Calculated properties

PBEsol gives rubidium potassium magnesium antimonide (RbKMg₂Sb₂) (P4mm, #99) an E_f of -0.6 eV per atom.
N12 predicts that lanthanum silver telluride (LaAgTe₂) (P2₁2₁2₁, #19) has an E_f of -0.9 eV per atom.
r²SCAN+rVV10 gives Ti5Zr (P-62m) an E_f of 0.0 eV per atom.
r²SCAN+SOC predicts that intermetallic Ti₆AgSn (P6̄m2, #187) has an E_f of -0.1 eV per atom.
PBEsol gives intermetallic SrMgLaIn (P4mm, #99) an E_f of -0.3 eV per atom.
MS0 predicts that intermetallic Ti₄Ru₃Al (Pmmm, #47) (remark: doubtful: it includes the strain energy of another functional's geometry) has an E_f of -0.7 eV per atom.
PET-OMAD-S+D3(BJ) (machine-learned potential) predicts that AgCu₂PS₄ (I4̄2m, #121) has an E_f of -0.3 eV per atom.
PET-OMAD-S+D3(BJ) (machine-learned potential) predicts that GaAlTe2 (P-6m2) has an E_f of -0.2 eV per atom.